Relaxed structures from a DFT study of Sb on Si's site near the interface of Si4O5N2 on Si(001)

They can include metastable forms and reference structures, such as a clean host or a free molecule. Learned potentials proposed many of the starting structures, and made any amorphous part.

A periodic cell (H6N22O54SbSi153, charge +1), relaxed in HSE06:
236
Lattice="11.5491 0 0 0 11.5491 0 -0.5436 -0.5228 28.8671" pbc="T T T"
O 10.872 7.35 0.147
Si 9.347 4.085 0.269
O 0.413 11.157 0.344
O 3.276 11.237 0.399
Si 2.156 3.838 0.473
O 5.169 6.053 0.565
Si 4.583 7.56 0.635
Si 10.326 11.212 0.566
Si 4.926 11.251 0.647
Si 5.158 3.349 0.725
O 9.615 2.595 0.785
Si 9.424 7.447 0.989
Si 2.294 7.545 1.034
O 1.567 2.49 1.109
Si 1.833 11.121 1.207
O 5.572 8.079 1.814
Si 9.601 1.453 1.988
Si 5.46 5.246 2.002
Si 9.537 9.482 2.038
Si 5.439 1.509 2.068
Si 1.829 5.541 2.091
Si 9.397 5.503 2.162
Si 5.543 9.654 2.307
Si 1.715 1.497 2.435
Si 1.823 9.26 2.479
Si 7.535 1.643 3.278
Si 7.396 5.526 3.378
Si 11.397 5.466 3.419
Si 7.601 9.599 3.44
Si 3.693 5.545 3.536
Si 3.692 1.713 3.631
Si 11.296 1.679 3.624
Si 11.328 9.347 3.578
Si 3.717 9.518 3.777
Si 7.497 3.587 4.731
Si 7.506 7.533 4.706
Si 11.343 7.391 4.849
Si 11.363 3.636 4.899
Si 3.695 3.659 4.931
Si 3.715 7.478 4.919
Si 11.335 11.286 4.926
Si 7.548 11.427 4.863
Si 3.643 11.421 5.059
Si 5.646 3.63 6.224
Si 9.396 3.655 6.189
Si 1.737 7.469 6.209
Si 5.659 7.488 6.211
Si 9.393 7.458 6.165
Si 1.743 3.65 6.258
Si 1.687 11.37 6.301
Si 5.637 11.374 6.26
Si 9.428 11.366 6.263
Si 1.722 1.74 7.627
Si 5.622 1.728 7.61
Si 9.445 1.746 7.596
Si 1.746 5.581 7.611
Si 5.65 5.571 7.58
Si 9.402 5.573 7.576
Si 1.717 9.41 7.564
Si 5.616 9.422 7.574
Si 9.416 9.403 7.552
Si 3.676 1.72 8.935
Si 3.699 5.592 8.941
Si 11.348 5.594 8.946
Si 3.651 9.438 8.896
Si 7.521 9.436 8.947
Si 11.352 9.445 8.916
Si 7.529 1.722 8.964
Si 11.361 1.745 8.972
Si 7.524 5.587 8.984
Si 3.683 3.639 10.278
Si 7.517 3.641 10.299
Si -0.177 3.661 10.308
Si 7.519 7.54 10.314
Si -0.178 7.554 10.287
Si 3.66 7.554 10.282
Si 3.658 11.343 10.29
Si -0.178 11.353 10.32
Si 7.52 11.352 10.336
Si 1.768 3.634 11.646
Si 9.436 3.618 11.629
Si 5.594 3.653 11.644
Si 5.575 7.631 11.637
Si 9.461 7.586 11.644
Si 1.761 -0.197 11.693
Si 5.56 -0.188 11.673
Si 9.454 -0.179 11.691
Si 1.741 7.535 11.67
Si 9.481 5.592 12.845
Si 5.531 5.663 12.855
Si 5.561 1.732 13.026
Si 1.753 5.564 12.969
Si 1.745 1.734 13.063
Si 9.443 1.739 13.062
Si 1.798 9.444 13.091
Si 5.613 9.504 13.125
Si 9.447 9.477 13.087
Si 7.513 5.761 14.035
Si -0.215 5.428 14.25
Si 3.692 5.652 14.311
Si -0.184 1.703 14.442
Si 7.48 1.71 14.385
Si 3.672 1.798 14.439
Si -0.157 9.417 14.414
Si 3.708 9.447 14.534
Si 7.555 9.619 14.524
Si 7.329 3.85 15.279
Si -0.126 7.354 15.528
Si 7.527 7.532 15.578
Si 3.61 3.794 15.748
Si -0.186 -0.227 15.818
Si 3.734 -0.108 15.819
Si -0.266 3.611 15.831
Si 3.737 7.456 15.861
Si 7.624 -0.015 16.064
Si 9.066 3.859 16.742
Si 5.623 4.443 16.788
Si 9.48 7.069 16.764
Si 5.78 6.793 16.941
Si 1.692 6.867 16.914
Si 1.749 0.206 17.016
H 1.736 1.706 16.993
Si 1.699 4.369 17.054
Si 5.579 -0.032 17.312
N 9.281 5.423 17.417
Si 9.685 -0.012 17.493
O 8.296 2.752 17.756
O 1.406 7.834 18.216
O 5.358 10.129 18.215
O 6.042 3.958 18.332
N 5.652 1.358 18.418
N 9.75 7.638 18.395
O 9.487 10.243 18.447
O 1.959 3.724 18.546
O 6.279 6.99 18.496
O 10.227 1.136 18.568
Si 6.902 2.608 18.595
Si 9.681 6.02 18.947
Si 1.843 -0.027 19.348
Si 9.386 8.946 19.401
O 11.109 5.461 19.468
N 3.557 -0.079 19.609
O 3.424 8.688 19.578
Si 4.426 9.966 19.558
Si 1.819 8.386 19.668
Si 4.539 1.344 19.773
Si 7.127 7.098 19.874
N 1.039 1.505 19.958
Si 1.911 3.06 20.025
N 7.797 8.698 19.998
N 1.187 10.003 20.009
Si 10.864 1.331 20.069
O 7.415 2.348 20.098
N 8.468 5.959 20.129
N 3.479 2.549 20.55
O 1.353 7.124 20.667
O 10.383 9.023 20.731
O 7.566 -0.26 20.799
Si 0.436 5.732 20.809
O 5.42 9.745 20.813
O 10.611 -0.014 20.914
H 6.135 6.885 20.931
O 10.167 2.485 20.985
O 1.312 4.321 20.968
Si 7.024 9.788 21.049
Si -0.091 10.189 21.141
Si 7.051 1.224 21.224
N 5.371 1.195 21.319
Si 9.002 5.688 21.729
Si 3.887 1.647 22.043
N 10.736 5.936 22.021
H 2.912 0.555 22.076
O 8.634 4.197 22.232
Si 9.238 2.706 22.319
O 7.972 1.694 22.467
O 8.088 6.732 22.575
O 7.345 9.328 22.584
O 0.583 10.354 22.619
O 5.638 7.532 23.349
Si 7.232 7.886 23.301
O 3.979 2.084 23.613
O 10.074 2.535 23.691
H 1.247 4.831 23.702
Si 10.942 6.254 23.697
O 10.775 7.828 24.089
Si 1.001 10.937 24.089
O 2.49 0.007 24.33
H 7.093 4.472 24.29
N 0.85 5.565 24.272
O 3.223 8.204 24.311
O -0.013 0.566 24.492
O 9.649 5.617 24.46
Si 4.698 7.619 24.656
Si 3.579 1.088 24.866
N 7.822 7.834 24.915
Si 10.512 1.693 24.993
N 7.107 5.05 25.118
N 0.867 9.573 25.104
O 4.582 6.123 25.319
Si 8.378 6.18 25.286
Si 10.891 8.867 25.331
O 4.879 0.307 25.434
O 9.762 10.011 25.432
Si 2.19 8.605 25.515
O 9.273 0.996 25.783
N 5.366 8.696 25.822
Si 1.331 5.668 25.911
O -0.299 2.686 26.04
Si 7.046 8.909 26.035
O 3.019 2.04 26.053
Si 5.724 5.248 26.089
N 7.268 10.631 26.067
O 1.806 7.182 26.185
O 2.425 4.556 26.345
Si 8.904 11.064 26.329
O 2.947 9.465 26.639
Si 5.901 -0.026 26.665
N 5.088 3.764 26.687
O 10.851 8.087 26.744
Si 3.404 3.386 26.882
N 8.854 6.235 26.927
N -0.014 5.465 26.968
Si 4.43 9.165 27.169
O 6.443 1.375 27.281
O 6.266 6.109 27.367
Si 10.425 6.681 27.398
O 7.434 8.442 27.553
Sb -0.42 3.664 27.701
Si 6.085 2.868 27.81
Si 7.592 6.858 27.919
N 5.071 10.592 27.899
O 9.224 10.944 27.923
O 7.517 3.599 28.156
O 4.329 7.951 28.22
N 3.136 3.104 28.587
H 1.181 7.264 28.568

A periodic cell (H6N22O54SbSi153, net moment 1 μB), relaxed in HSE06:
236
Lattice="11.5491 0 0 0 11.5491 0 -0.5436 -0.5228 28.8671" pbc="T T T"
O 10.865 7.364 0.196
O 0.419 11.256 0.335
Si 9.262 4.202 0.385
O 3.311 11.301 0.369
O 5.126 6.059 0.599
Si 10.332 11.294 0.563
Si 2.084 3.573 0.676
Si 4.561 7.574 0.666
Si 4.953 11.274 0.65
O 9.525 2.667 0.801
Si 5.109 3.324 0.794
Si 9.418 7.467 1.032
Si 2.263 7.593 1.053
Si 1.857 11.327 1.162
O 5.55 8.089 1.853
Si 9.624 1.537 1.987
Si 5.413 5.253 2.038
Si 9.543 9.537 2.026
Si 5.481 1.501 2.122
Si 1.784 5.532 2.059
Si 1.847 1.816 2.257
Si 9.333 5.563 2.283
Si 5.536 9.674 2.314
Si 1.825 9.412 2.432
Si 7.57 1.681 3.309
Si 11.389 5.545 3.444
Si 7.33 5.592 3.444
Si 7.603 9.642 3.437
Si 11.409 1.804 3.512
Si 3.626 5.571 3.54
Si 3.708 1.719 3.643
Si 11.343 9.426 3.561
Si 3.7 9.557 3.776
Si 7.474 7.594 4.738
Si 7.489 3.63 4.754
Si 11.343 7.47 4.847
Si 7.557 -0.086 4.873
Si 3.696 3.681 4.93
Si 11.374 3.693 4.891
Si 3.694 7.509 4.912
Si 11.374 11.4 4.853
Si 3.646 11.446 5.074
Si 5.638 3.66 6.235
Si 9.406 3.689 6.183
Si 1.728 7.518 6.215
Si 5.629 7.545 6.225
Si 9.39 7.514 6.16
Si 9.467 11.427 6.225
Si 1.746 3.681 6.258
Si 1.682 11.412 6.295
Si 5.642 11.407 6.267
Si 9.431 9.461 7.532
Si 1.719 1.773 7.629
Si 5.617 1.759 7.617
Si 9.447 1.782 7.59
Si 1.745 5.617 7.605
Si 5.643 5.61 7.576
Si 9.411 5.614 7.561
Si 1.71 9.454 7.566
Si 5.604 9.466 7.59
Si 3.671 1.744 8.939
Si 3.695 5.622 8.939
Si 11.348 5.621 8.941
Si 3.64 9.477 8.904
Si 7.53 9.476 8.933
Si 11.349 9.474 8.918
Si 7.53 1.748 8.959
Si 11.358 1.77 8.972
Si 7.528 5.618 8.968
Si -0.182 -0.171 10.322
Si 3.65 -0.178 10.3
Si 7.518 -0.171 10.333
Si -0.18 3.686 10.305
Si 3.679 3.666 10.275
Si 7.517 3.67 10.286
Si -0.18 7.577 10.284
Si 3.655 7.581 10.279
Si 7.526 7.57 10.297
Si 1.764 3.65 11.643
Si 9.431 3.635 11.623
Si 5.595 3.672 11.633
Si 9.458 7.6 11.638
Si 5.579 7.65 11.623
Si 1.753 -0.18 11.697
Si 5.559 -0.172 11.671
Si 9.449 -0.164 11.691
Si 1.737 7.55 11.667
Si 9.475 5.605 12.841
Si 5.532 5.68 12.845
Si 5.56 1.749 13.018
Si 1.747 5.577 12.967
Si 1.738 1.748 13.063
Si 9.435 1.754 13.057
Si 1.793 9.454 13.087
Si 5.611 9.514 13.119
Si 9.441 9.487 13.083
Si 7.509 5.766 14.035
Si -0.223 5.427 14.246
Si 3.692 5.658 14.301
Si -0.195 1.705 14.438
Si 7.474 1.715 14.382
Si 3.671 1.804 14.429
Si -0.162 9.413 14.407
Si 3.705 9.448 14.525
Si 7.549 9.619 14.522
Si 7.323 3.853 15.279
Si -0.135 7.35 15.524
Si 7.523 7.533 15.581
Si 3.605 3.796 15.737
Si -0.197 -0.234 15.807
Si 3.729 -0.106 15.805
Si -0.278 3.607 15.829
Si 3.735 7.455 15.855
Si 7.611 -0.018 16.059
Si 9.053 3.848 16.748
Si 5.614 4.441 16.783
Si 9.474 7.057 16.766
Si 1.69 6.846 16.895
Si 5.775 6.79 16.941
Si 1.741 0.21 16.993
H 1.725 1.709 16.97
Si 1.694 4.356 17.047
Si 5.564 -0.041 17.309
N 9.273 5.411 17.421
Si 9.669 -0.043 17.478
O 8.282 2.74 17.763
O 1.403 7.793 18.206
O 5.346 10.116 18.206
O 6.026 3.947 18.326
N 5.627 1.346 18.419
N 9.743 7.622 18.395
O 9.457 10.216 18.433
O 1.958 3.715 18.541
O 6.271 6.977 18.499
O 10.218 1.086 18.563
Si 6.88 2.595 18.593
Si 9.672 6.007 18.953
Si 1.832 -0.045 19.318
Si 9.372 8.928 19.399
O 11.095 5.45 19.483
Si 4.415 9.945 19.549
N 3.541 -0.103 19.599
O 3.418 8.662 19.565
Si 1.812 8.358 19.652
Si 4.515 1.323 19.779
N 1.029 1.487 19.933
Si 7.117 7.081 19.881
N 1.171 9.977 19.947
Si 1.896 3.044 20.019
N 7.786 8.68 20.003
Si 10.859 1.293 20.059
O 7.375 2.329 20.098
N 8.46 5.949 20.133
N 3.459 2.527 20.555
O 1.339 7.109 20.664
O 10.377 9.004 20.718
O 7.544 -0.282 20.799
Si 0.422 5.716 20.827
O 5.404 9.722 20.806
O 10.654 -0.037 20.949
O 10.117 2.456 20.915
H 6.119 6.866 20.931
O 1.294 4.3 20.963
Si 7.008 9.763 21.057
Si -0.066 10.142 21.125
Si 7.016 1.198 21.222
N 5.338 1.161 21.325
Si 8.991 5.673 21.738
N 10.724 5.909 22.045
H 2.873 0.532 22.071
Si 3.855 1.619 22.057
O 8.613 4.173 22.2
Si 9.209 2.68 22.263
O 7.94 1.679 22.453
O 8.069 6.714 22.575
O 7.319 9.3 22.59
O 0.692 10.191 22.564
Si 7.216 7.859 23.321
O 5.627 7.496 23.375
O 3.942 2.051 23.625
O 10.093 2.48 23.583
Si 10.921 6.193 23.739
H 1.132 4.676 23.796
Si 1.046 10.824 24.039
O 10.763 7.762 24.147
O -0.052 0.414 24.256
N 0.814 5.482 24.316
O 3.223 8.16 24.346
O 2.497 -0.042 24.351
H 7.059 4.426 24.382
O 9.596 5.563 24.467
Si 4.702 7.592 24.697
Si 10.606 1.607 24.837
Si 3.569 1.061 24.901
N 7.813 7.814 24.928
N 0.878 9.509 25.109
N 7.076 5.023 25.195
Si 8.352 6.157 25.328
O 4.899 0.3 25.432
O 4.573 6.112 25.378
Si 10.9 8.816 25.376
O 9.77 9.957 25.468
Si 2.186 8.53 25.555
O 9.376 0.966 25.711
O -0.058 2.584 25.76
N 5.375 8.698 25.836
Si 1.288 5.582 25.971
Si 7.058 8.918 26.046
O 3.03 1.988 26.106
N 7.29 10.647 26.063
Si 5.69 5.227 26.175
O 1.78 7.106 26.203
Si 8.937 -0.478 26.315
O 2.405 4.503 26.402
Si 5.921 -0.008 26.674
O 2.942 9.402 26.673
N 5.027 3.762 26.788
O 10.877 8.055 26.798
Si 3.341 3.328 26.992
N -0.064 5.38 27.006
N 8.857 6.235 26.957
Sb 10.586 3.576 27.237
Si 4.442 9.161 27.19
O 6.443 1.398 27.302
O 6.259 6.132 27.41
Si 10.44 6.646 27.455
O 7.454 8.454 27.56
Si 6.034 2.866 27.899
N 5.09 10.598 27.898
O 9.228 11.001 27.916
Si 7.594 6.87 27.952
O 7.389 3.677 28.303
O 4.363 7.96 28.256
O 0.35 2.845 28.473
H 1.184 7.304 28.569
N 3.075 3.001 28.697

A periodic cell (H6N22O54SbSi153, net moment 1 μB), relaxed in HSE06:
236
Lattice="11.5491 0 0 0 11.5491 0 -0.5436 -0.5228 28.8671" pbc="T T T"
O 10.881 7.355 0.162
Si 9.402 4.166 0.278
Si 2.104 3.882 0.445
O 0.42 11.187 0.36
O 3.281 11.266 0.409
O 5.187 6.079 0.593
Si 10.332 11.262 0.58
Si 5.136 3.38 0.736
Si 4.589 7.58 0.657
Si 4.932 11.279 0.654
O 9.636 2.66 0.821
Si 9.437 7.453 1.003
Si 2.294 7.558 1.041
O 1.584 2.526 1.144
Si 1.839 11.154 1.222
O 5.556 8.103 1.855
Si 9.609 1.512 1.991
Si 5.453 5.267 2.033
Si 9.542 9.506 2.032
Si 5.436 1.54 2.079
Si 1.824 5.554 2.096
Si 9.351 5.519 2.201
Si 5.542 9.685 2.322
Si 1.72 1.532 2.45
Si 1.827 9.283 2.48
Si 7.537 1.685 3.282
Si 11.378 5.504 3.416
Si 7.376 5.578 3.422
Si 7.607 9.627 3.444
Si 3.674 5.582 3.55
Si 3.694 1.738 3.648
Si 11.298 1.708 3.638
Si 11.328 9.373 3.579
Si 3.712 9.548 3.79
Si 7.487 3.622 4.745
Si 7.485 7.574 4.734
Si 7.546 -0.088 4.861
Si 3.692 3.691 4.938
Si 11.359 3.674 4.901
Si 11.338 7.416 4.852
Si 3.713 7.508 4.935
Si 11.333 11.311 4.93
Si 3.638 11.447 5.073
Si 5.638 3.656 6.235
Si 9.393 3.68 6.191
Si 1.729 7.498 6.215
Si 5.647 7.53 6.237
Si 9.387 7.487 6.17
Si 1.737 3.674 6.261
Si 1.68 11.393 6.31
Si 5.637 11.398 6.266
Si 9.423 11.389 6.265
Si 1.714 1.764 7.631
Si 5.615 1.751 7.615
Si 9.44 1.769 7.597
Si 1.74 5.605 7.613
Si 5.642 5.598 7.587
Si 9.397 5.597 7.577
Si 1.71 9.434 7.573
Si 9.409 9.427 7.557
Si 5.606 9.456 7.594
Si 3.669 1.737 8.938
Si 3.692 5.612 8.945
Si 11.341 5.614 8.947
Si 3.64 9.463 8.907
Si 11.343 9.466 8.921
Si 7.523 1.74 8.965
Si 11.354 1.764 8.975
Si 7.519 5.607 8.986
Si 7.517 9.458 8.955
Si -0.186 -0.177 10.324
Si 3.647 -0.186 10.298
Si 7.514 -0.177 10.34
Si -0.185 3.679 10.309
Si 3.675 3.657 10.279
Si 7.511 3.658 10.297
Si -0.186 7.571 10.288
Si 3.652 7.572 10.285
Si 7.513 7.557 10.316
Si 1.76 3.646 11.646
Si 9.428 3.63 11.628
Si 5.588 3.666 11.642
Si 5.568 7.644 11.637
Si 9.453 7.598 11.644
Si 1.751 -0.182 11.697
Si 5.553 -0.175 11.674
Si 9.447 -0.165 11.694
Si 1.732 7.547 11.67
Si 9.472 5.603 12.844
Si 5.525 5.674 12.854
Si 5.554 1.744 13.024
Si 1.744 5.575 12.968
Si 1.735 1.746 13.065
Si 9.434 1.752 13.062
Si 1.789 9.454 13.089
Si 5.605 9.514 13.124
Si 9.438 9.487 13.086
Si 7.505 5.768 14.035
Si -0.225 5.43 14.248
Si 3.685 5.659 14.306
Si -0.196 1.708 14.441
Si 7.471 1.717 14.384
Si 3.665 1.805 14.434
Si -0.165 9.419 14.41
Si 3.699 9.452 14.53
Si 7.546 9.624 14.523
Si 7.32 3.856 15.277
Si -0.136 7.355 15.524
Si 7.52 7.538 15.579
Si 3.599 3.799 15.741
Si -0.198 -0.228 15.81
Si 3.724 -0.104 15.81
Si -0.279 3.613 15.83
Si 3.731 7.46 15.857
Si 7.612 -0.013 16.061
Si 9.053 3.858 16.743
Si 5.611 4.449 16.78
Si 9.472 7.067 16.764
Si 5.773 6.797 16.94
Si 1.686 6.86 16.901
Si 1.738 0.212 17.002
H 1.723 1.712 16.975
Si 1.69 4.366 17.048
Si 5.564 -0.033 17.306
N 9.271 5.421 17.415
Si 9.671 -0.028 17.483
O 8.281 2.749 17.755
O 1.401 7.822 18.203
O 5.348 10.126 18.206
O 6.025 3.959 18.323
N 5.629 1.358 18.41
N 9.746 7.633 18.393
O 9.469 10.228 18.435
O 1.956 3.72 18.538
O 6.271 6.987 18.494
O 10.216 1.109 18.562
Si 6.881 2.607 18.587
Si 9.673 6.015 18.948
Si 1.83 -0.034 19.329
Si 9.378 8.938 19.399
O 11.101 5.458 19.465
Si 4.417 9.958 19.55
N 3.542 -0.09 19.596
O 3.419 8.677 19.566
Si 1.812 8.375 19.655
Si 4.518 1.336 19.769
N 1.027 1.498 19.94
Si 7.119 7.092 19.877
Si 1.896 3.054 20.018
N 7.788 8.693 19.995
N 1.174 9.992 19.969
Si 10.854 1.312 20.062
O 7.379 2.348 20.091
N 8.459 5.957 20.125
N 3.463 2.54 20.546
O 1.345 7.118 20.655
O 10.379 9.017 20.722
O 7.549 -0.262 20.778
Si 0.425 5.727 20.812
O 5.41 9.737 20.803
O 10.634 -0.024 20.935
O 10.123 2.473 20.931
H 6.119 6.878 20.925
O 1.295 4.311 20.956
Si 7.016 9.784 21.046
Si -0.076 10.165 21.135
Si 7.022 1.215 21.212
N 5.345 1.174 21.311
Si 8.993 5.69 21.733
Si 3.865 1.633 22.044
N 10.726 5.935 22.019
H 2.88 0.549 22.068
O 8.615 4.193 22.205
Si 9.211 2.697 22.279
O 7.938 1.695 22.449
O 8.075 6.745 22.557
O 7.341 9.334 22.579
O 0.656 10.261 22.585
Si 7.234 7.894 23.31
O 5.641 7.545 23.359
O 3.97 2.063 23.611
O 10.074 2.497 23.61
Si 10.937 6.249 23.704
H 1.08 4.687 23.786
O 10.779 7.823 24.094
Si 1.029 10.88 24.062
O 2.503 -0.017 24.342
O -0.036 0.486 24.338
H 7.092 4.467 24.317
N 0.84 5.546 24.264
O 3.238 8.208 24.33
O 9.623 5.617 24.435
Si 4.714 7.632 24.678
Si 3.589 1.072 24.881
Si 10.598 1.682 24.902
N 7.832 7.847 24.916
N 7.1 5.067 25.128
N 0.881 9.546 25.114
O 4.594 6.144 25.346
Si 8.379 6.184 25.3
O 4.906 0.301 25.426
Si 10.905 8.838 25.36
Si 2.195 8.568 25.538
O 9.783 9.987 25.479
O 9.385 1.005 25.773
O -0.091 2.715 25.774
N 5.388 8.722 25.832
Si 1.303 5.619 25.921
Si 7.074 8.937 26.041
O 3.059 2.019 26.077
Si 5.729 5.26 26.116
N 7.302 10.664 26.073
O 1.797 7.138 26.174
Si 8.948 -0.454 26.335
O 2.444 4.538 26.31
Si 5.923 -0.004 26.673
N 5.097 3.779 26.713
O 10.88 8.024 26.75
O 2.951 9.423 26.669
Si 3.411 3.386 26.897
N 8.862 6.238 26.932
N -0.021 5.38 26.983
Si 4.449 9.174 27.184
O 6.445 1.399 27.295
O 6.278 6.137 27.379
Si 10.449 6.612 27.418
Sb -0.447 3.486 27.621
O 7.462 8.462 27.554
Si 6.102 2.895 27.847
Si 7.612 6.875 27.927
N 5.077 10.614 27.903
O 9.235 10.987 27.936
O 7.518 3.626 28.201
O 4.374 7.972 28.25
N 3.124 3.136 28.601
H 1.187 7.29 28.574

A periodic cell (H6N22O54SbSi153, charge -1), relaxed in HSE06:
236
Lattice="11.5491 0 0 0 11.5491 0 -0.5436 -0.5228 28.8671" pbc="T T T"
O 10.929 7.372 0.222
O 10.677 4.433 0.264
O 3.296 11.341 0.353
O 0.376 11.373 0.367
Si 10.286 11.464 0.548
Si 2.115 3.538 0.576
O 5.159 6.061 0.638
Si 4.939 11.281 0.634
Si 4.573 7.566 0.687
Si 5.173 3.331 0.843
Si 9.281 3.914 0.839
Si 9.48 7.469 1.042
Si 2.262 7.592 1.032
Si 1.84 11.377 1.155
Si 9.524 1.796 1.913
O 5.526 8.104 1.894
Si 1.72 5.513 1.986
Si 9.534 9.606 1.993
Si 5.46 1.494 2.149
Si 5.421 5.27 2.088
Si 1.821 1.861 2.245
Si 5.511 9.699 2.317
Si 9.254 5.616 2.397
Si 1.803 9.433 2.39
Si 7.543 1.731 3.316
Si 7.592 9.684 3.423
Si 11.346 1.867 3.452
Si 3.563 5.579 3.503
Si 11.361 5.591 3.45
Si 7.277 5.682 3.54
Si 11.326 9.475 3.537
Si 3.671 1.746 3.645
Si 3.661 9.588 3.762
Si 11.352 -0.087 4.811
Si 7.46 3.674 4.772
Si 11.335 7.519 4.838
Si 7.434 7.675 4.784
Si 7.544 -0.047 4.863
Si 3.671 3.711 4.924
Si 11.358 3.728 4.877
Si 3.66 7.528 4.886
Si 3.615 -0.079 5.069
Si 9.458 -0.094 6.21
Si 5.608 3.688 6.24
Si 9.393 3.716 6.178
Si 1.71 7.556 6.21
Si 5.58 7.592 6.234
Si 9.381 7.554 6.158
Si 1.648 -0.102 6.279
Si 5.622 -0.114 6.253
Si 1.724 3.699 6.251
Si 9.424 9.494 7.528
Si 1.704 1.796 7.627
Si 5.596 1.78 7.612
Si 9.436 1.806 7.582
Si 1.727 5.643 7.59
Si 5.622 5.643 7.571
Si 9.4 5.644 7.552
Si 1.691 9.49 7.559
Si 5.573 9.505 7.595
Si 3.656 1.76 8.938
Si 7.517 1.765 8.947
Si 3.676 5.643 8.931
Si 11.336 5.641 8.933
Si 3.616 9.511 8.907
Si 7.516 9.498 8.921
Si 11.337 9.496 8.918
Si 11.345 1.788 8.969
Si 7.515 5.64 8.955
Si -0.189 -0.153 10.322
Si 3.639 -0.155 10.307
Si 7.51 -0.154 10.325
Si -0.187 3.705 10.299
Si 3.67 3.684 10.268
Si 7.51 3.687 10.272
Si -0.187 7.593 10.278
Si 3.643 7.601 10.269
Si 7.519 7.589 10.285
Si 9.423 3.646 11.613
Si 1.759 3.66 11.638
Si 5.591 3.683 11.622
Si 9.451 7.609 11.63
Si 5.573 7.662 11.611
Si 1.746 -0.167 11.7
Si 5.556 -0.161 11.667
Si 9.442 -0.154 11.685
Si 1.732 7.559 11.661
Si 9.473 5.613 12.834
Si 5.535 5.69 12.834
Si 5.564 1.76 13.009
Si 9.434 1.763 13.05
Si 1.748 5.585 12.963
Si 1.738 1.758 13.062
Si 1.794 9.459 13.082
Si 5.612 9.519 13.111
Si 9.44 9.492 13.075
Si 7.509 5.77 14.031
Si -0.223 5.426 14.238
Si 3.699 5.66 14.292
Si -0.195 1.703 14.431
Si 7.477 1.718 14.376
Si 3.678 1.805 14.421
Si -0.161 9.408 14.396
Si 3.709 9.445 14.519
Si 7.552 9.616 14.516
Si 7.333 3.855 15.275
Si -0.127 7.345 15.517
Si 7.533 7.531 15.583
Si 3.618 3.795 15.726
Si -0.189 -0.243 15.794
Si 3.742 -0.109 15.793
Si -0.27 3.602 15.822
Si 3.752 7.451 15.852
Si 7.621 -0.022 16.048
Si 9.066 3.841 16.743
Si 5.626 4.436 16.781
Si 9.488 7.048 16.765
Si 1.704 6.832 16.879
Si 5.793 6.784 16.95
Si 1.754 0.204 16.976
H 1.73 1.702 16.951
Si 1.709 4.343 17.037
Si 5.577 -0.052 17.298
N 9.295 5.402 17.418
Si 9.682 -0.066 17.468
O 8.296 2.727 17.752
O 1.422 7.773 18.192
O 5.371 10.099 18.19
O 6.04 3.932 18.32
N 5.64 1.331 18.406
N 9.77 7.61 18.39
O 9.458 10.194 18.421
O 1.988 3.693 18.524
O 6.303 6.957 18.503
O 10.244 1.051 18.551
Si 6.894 2.577 18.583
Si 9.707 5.994 18.95
Si 1.857 -0.066 19.297
Si 9.395 8.911 19.399
O 11.133 5.442 19.474
O 3.449 8.637 19.541
Si 4.442 9.924 19.537
N 3.565 -0.127 19.583
Si 1.843 8.336 19.634
Si 4.535 1.301 19.774
N 1.057 1.466 19.911
Si 7.153 7.054 19.889
N 1.198 9.954 19.908
Si 10.888 1.262 20.048
Si 1.924 3.022 20.005
N 7.814 8.657 20.009
O 7.388 2.3 20.084
N 8.501 5.93 20.132
N 3.483 2.503 20.548
O 1.378 7.089 20.649
O 10.412 8.986 20.706
O 7.566 -0.309 20.803
Si 0.459 5.696 20.826
O 5.429 9.697 20.793
O 10.121 2.43 20.863
O 1.326 4.276 20.942
H 6.15 6.832 20.933
O 10.712 -0.063 20.953
Si 7.031 9.735 21.067
Si -0.014 10.108 21.116
Si 7.035 1.173 21.217
N 5.358 1.131 21.316
Si 9.04 5.653 21.742
N 10.774 5.883 22.047
H 2.891 0.509 22.06
Si 3.877 1.592 22.057
Si 9.239 2.655 22.232
O 8.647 4.151 22.175
O 7.958 1.667 22.437
O 0.797 10.096 22.523
O 8.118 6.704 22.556
O 7.334 9.268 22.596
Si 7.263 7.823 23.335
O 5.68 7.437 23.392
O 10.159 2.438 23.506
O 3.978 2.014 23.623
Si 10.984 6.144 23.755
H 1.024 4.495 23.911
Si 1.097 10.759 24.009
O -0.062 0.295 24.111
O 10.83 7.711 24.165
N 0.87 5.41 24.32
O 2.522 -0.06 24.357
H 7.148 4.358 24.441
O 9.636 5.522 24.441
O 3.297 8.108 24.351
Si 10.718 1.557 24.747
Si 4.769 7.536 24.725
Si 3.614 1.027 24.911
N 7.871 7.776 24.933
N 0.939 9.459 25.099
N 7.153 4.986 25.229
Si 8.429 6.118 25.349
O 4.948 0.244 25.409
O 4.666 6.069 25.431
Si 10.967 8.758 25.407
Si 2.245 8.475 25.55
O 9.827 9.89 25.514
O 9.458 0.918 25.605
O 0.139 2.493 25.575
N 5.437 8.659 25.85
Si 1.353 5.515 25.987
Si 7.122 8.887 26.049
N 7.338 10.616 26.043
O 3.148 1.957 26.138
Si 5.783 5.18 26.23
O 1.849 7.047 26.178
Si 8.988 11.067 26.268
O 2.527 4.477 26.394
Si 5.959 -0.051 26.665
O 2.992 9.346 26.676
O 10.977 7.985 26.818
N 5.15 3.718 26.863
Si 3.44 3.302 27.024
N 0.026 5.303 27.032
N 8.945 6.218 26.965
Sb 10.672 3.429 27.176
Si 4.493 9.118 27.198
O 6.473 1.335 27.324
O 6.361 6.068 27.472
Si 10.538 6.565 27.488
O 7.516 8.428 27.561
O 9.235 -0.458 27.879
N 5.113 10.569 27.898
Si 6.146 2.795 27.99
Si 7.693 6.847 27.966
O 0.646 2.668 28.18
O 4.421 7.924 28.27
O 7.568 3.39 28.518
H 1.235 7.339 28.535
N 3.173 3.009 28.733
